Computed values

Formula; Space group; Functional; ΔH_f [eV/atom]
SmPd2Al3; No. 191; AM05; -0.85
Mn5Si3-type Y5Si3; -; revTPSS; -0.81
CeB4; No. 127; vdW-DF-cx; -0.64
half-Heusler ZrCoSb; -; PBE0; -0.70